Calculated properties

formula, case, method, remark, result
(0001)-oriented β-Si₃N₄ with surface concentrations of 6.0 × 10¹⁴ NH₂/cm² and 6.0 × 10¹⁴ NH/cm², "surface N atom (bonded to H and Si, and to Hf of the adsorbate; accepting an H bond from N; 0.1 Å above the adsorbate-free surface's top heavy atom) beside the adsorbed product of the step N-H* + Hf(NEtMe)4 → N-Hf(NEtMe)3* + HNEtMe, adsorbed at a surface density of 0.67 × 10¹⁴ per cm²", HSE06 ΔSCF on r²SCAN+rVV10 geometries, "its lab check passed, but had no case like this; the product may have lower forms", "N 1s binding energy (referenced to the vacuum level of the adsorbate-free surface, calibrated to one measured line) 400.31 eV; ΔE_B(N 1s) relative to the substrate line -0.12 eV"
hydroxylated α-quartz SiO₂(0001) (9.7 geminal OH/nm²), "N atom (in C12H33N4Zr; bonded to 2 C and Zr; one of 3 alike) of reacted Zr(NEtMe)4 (turned into C12H33N4Zr (with H from the slab, on O)), adsorbed at a surface density of 0.70 × 10¹⁴ per cm²", r²SCAN ΔSCF on r²SCAN+rVV10 geometries, "its lab check passed, but had no case like this; other products may be lower", "N 1s binding energy (referenced to the vacuum level of the adsorbate-free surface, calibrated to one measured line) 402.63 eV"